{"formula": "Cu₂GeSTe₂", "sg": "Imm2, No. 44", "case": "uniaxial strain ∥ [001]: +1.5%", "xc": "r2SCAN meta-GGA", "unit cell dimension a [angstrom]": 4.152, "unit-cell edge length b [angstrom]": 12.21, "lattice constant c [angstrom]": 5.651, "theoretical density [g/cc]": 5.648, "average nearest-neighbor distance [angstrom]": 2.389, "shortest Cu–neighbor distance in the first coordination shell [angstrom]": 2.266}
{"formula": "AgTaCl₆", "sg": "R3̄, No. 148", "case": "under an applied pressure of 0.5 GPa", "xc": "HSE06 hybrid DFT", "remark": "without LO-TO splitting", "highest-frequency Γ mode without LO–TO splitting [1/cm]": 383}
{"formula": "Mo₅Ru₃", "sg": "Cmmm, No. 65", "xc": "optB88-vdW", "DOS within ~0.2 eV of E_F [states/eV per atom]": 1.068}
{"formula": "MgCd₂SeTe₂", "sg": "Cm, No. 8", "case": "under an applied pressure of 4 GPa", "xc": "r2SCAN meta-GGA", "unit cell dimension a [angstrom]": 14.55, "unit-cell edge length b [angstrom]": 4.408, "lattice constant c [angstrom]": 6.179, "theoretical density [g/cc]": 5.394, "average nearest-neighbor distance [angstrom]": 2.607, "shortest Mg–neighbor distance in the first coordination shell [angstrom]": 2.495}
{"formula": "WIn2BiO8", "sg": "Cmmm", "xc": "PET-MAD-S 1.6 (machine-learned potential)", "remark": "without LO-TO splitting", "highest-frequency Γ mode without LO–TO splitting [1/cm]": 830}
{"formula": "MgAuCuGa", "sg": "F4̄3m, No. 216", "xc": "BLYP", "DOS within ~0.2 eV of E_F [states/eV per atom]": 0.259, "mean Fermi velocity ⟨v_F⟩ [10⁵ m/s]": 10.84}
{"formula": "NbMoSSe₃", "sg": "P3m1, No. 156", "xc": "rVV10", "lowest Γ-point phonon frequency excluding acoustic modes (imaginary reported as negative) [1/cm]": 21.80}
{"formula": "Na2LiVS2Se2", "sg": "P2", "xc": "r²SCAN+D3(BJ)-ATM", "conduction-band effective mass [m₀]": 2.26}
{"formula": "Ca₂LaTaO₆", "sg": "R3̄, No. 148", "case": "+1.6% equibiaxial strain in (0001), other strain components zero", "xc": "HSE06 hybrid DFT", "calculated direct gap E_g,dir [eV]": 5.044}
{"formula": "CuPbBi", "sg": "F4̄3m, No. 216", "case": "under an applied pressure of 3 GPa", "xc": "DFT (PBEsol)", "remark": "without LO-TO splitting", "highest-frequency Γ mode without LO–TO splitting [1/cm]": 116}
{"formula": "Ta3Ru", "sg": "P4/mmm", "xc": "HSE06 hybrid DFT", "volume per atom [Å^3/atom]": 16.8}
{"formula": "Pt₂AgZn", "sg": "P4/mmm, No. 123", "case": "under an applied pressure of 6 GPa", "xc": "HISS", "DOS within ~0.2 eV of E_F [states/eV per atom]": 0.237}